Calculated properties

| crystal | symmetry | theory | result |
|---|---|---|---|
| YLa3S4 | No. 65 | r2SCAN | 11 component of the elastic stiffness tensor in Voigt notation 140 GPa; 12 component of the elastic stiffness tensor in Voigt notation 28.0 GPa; 13 component of the elastic stiffness tensor in Voigt notation 94.4 GPa; 22 component of the elastic stiffness tensor in Voigt notation 207 GPa; 23 component of the elastic stiffness tensor in Voigt notation 26.6 GPa; 33 component of the elastic stiffness tensor in Voigt notation 139 GPa |
| PdAgP2O7 | No. 5 | r2SCAN | 44 component of the elastic stiffness tensor in Voigt notation 67.8 GPa; 55 component of the elastic stiffness tensor in Voigt notation 55.5 GPa; 66 component of the elastic stiffness tensor in Voigt notation 30.9 GPa; 15 component of the elastic stiffness tensor in Voigt notation -1.4 GPa; 25 component of the elastic stiffness tensor in Voigt notation 37.8 GPa; 35 component of the elastic stiffness tensor in Voigt notation 26.1 GPa |
| MnKH2BP2O9 | No. 14 | r2SCAN+U | 46 component of the elastic stiffness tensor in Voigt notation -3.8 GPa |
| Ca2Ir2Sn | Immm | r2SCAN | 11 component of the elastic stiffness tensor in Voigt notation 180 GPa; 12 component of the elastic stiffness tensor in Voigt notation 97.5 GPa; 13 component of the elastic stiffness tensor in Voigt notation 61.7 GPa; 22 component of the elastic stiffness tensor in Voigt notation 226 GPa; 23 component of the elastic stiffness tensor in Voigt notation 32.8 GPa; 33 component of the elastic stiffness tensor in Voigt notation 119 GPa |
| Ca3MnNb3N8 | R-3m | r2SCAN | 11 component of the elastic stiffness tensor in Voigt notation 394 GPa; 12 component of the elastic stiffness tensor in Voigt notation 91.2 GPa; 13 component of the elastic stiffness tensor in Voigt notation 87.1 GPa; 33 component of the elastic stiffness tensor in Voigt notation 334 GPa; 44 component of the elastic stiffness tensor in Voigt notation 114 GPa; 14 component of the elastic stiffness tensor in Voigt notation -24.1 GPa |
| Y3Ag2Al7 | R-3m | r2SCAN | 11 component of the elastic stiffness tensor in Voigt notation 175 GPa; 12 component of the elastic stiffness tensor in Voigt notation 42.9 GPa; 13 component of the elastic stiffness tensor in Voigt notation 52.1 GPa; 33 component of the elastic stiffness tensor in Voigt notation 184 GPa; 44 component of the elastic stiffness tensor in Voigt notation 60.0 GPa; 14 component of the elastic stiffness tensor in Voigt notation -3.6 GPa |
| Ni3Mo2O11Te | No. 12 | r2SCAN+U | 44 component of the elastic stiffness tensor in Voigt notation 46.0 GPa; 55 component of the elastic stiffness tensor in Voigt notation 47.5 GPa; 66 component of the elastic stiffness tensor in Voigt notation 71.5 GPa; 15 component of the elastic stiffness tensor in Voigt notation 15.4 GPa; 25 component of the elastic stiffness tensor in Voigt notation 8.7 GPa; 35 component of the elastic stiffness tensor in Voigt notation 13.6 GPa |
| La2YRhPd2Sn3 | Amm2 | r2SCAN | 11 component of the elastic stiffness tensor in Voigt notation 144 GPa; 12 component of the elastic stiffness tensor in Voigt notation 76.7 GPa; 13 component of the elastic stiffness tensor in Voigt notation 78.2 GPa; 22 component of the elastic stiffness tensor in Voigt notation 150 GPa; 23 component of the elastic stiffness tensor in Voigt notation 57.8 GPa; 33 component of the elastic stiffness tensor in Voigt notation 148 GPa |
| Zn2Ba2Sb3 | No. 12 | r2SCAN+rVV10 | 44 component of the elastic stiffness tensor in Voigt notation 33.9 GPa; 55 component of the elastic stiffness tensor in Voigt notation 29.5 GPa; 66 component of the elastic stiffness tensor in Voigt notation 20.7 GPa; 15 component of the elastic stiffness tensor in Voigt notation -8.9 GPa; 25 component of the elastic stiffness tensor in Voigt notation 1.9 GPa; 35 component of the elastic stiffness tensor in Voigt notation -3.0 GPa |
| AgCuCa3 | No. 11 | r2SCAN | 11 component of the elastic stiffness tensor in Voigt notation 46.4 GPa; 12 component of the elastic stiffness tensor in Voigt notation 29.6 GPa; 13 component of the elastic stiffness tensor in Voigt notation 21.0 GPa; 22 component of the elastic stiffness tensor in Voigt notation 49.1 GPa; 23 component of the elastic stiffness tensor in Voigt notation 27.9 GPa; 33 component of the elastic stiffness tensor in Voigt notation 41.4 GPa |
| TaHf5C6 | No. 12 | r2SCAN | 11 component of the elastic stiffness tensor in Voigt notation 539 GPa; 12 component of the elastic stiffness tensor in Voigt notation 120 GPa; 13 component of the elastic stiffness tensor in Voigt notation 126 GPa; 22 component of the elastic stiffness tensor in Voigt notation 540 GPa; 23 component of the elastic stiffness tensor in Voigt notation 127 GPa; 33 component of the elastic stiffness tensor in Voigt notation 533 GPa |
| La3ScO | Pm-3m | r2SCAN+rVV10 | 11 component of the elastic stiffness tensor in Voigt notation 95.2 GPa; 12 component of the elastic stiffness tensor in Voigt notation 41.7 GPa; 44 component of the elastic stiffness tensor in Voigt notation 35.5 GPa |